Computed values

With HSE06 (relaxed in HSE06), we obtain for H at an interstitial site in low-density amorphous InGaZnO4, ρ = 4.75 g cm⁻³ (168-atom sample no. 3, Fermi level at the conduction band minimum, against ½H2) (remark: a learned potential made the glass; not checked against measurements; includes a lasting rearrangement of the glass) a lowest formation energy over all sites for a hydroxyl next to two trapped electrons at charge -1 of -0.17 eV.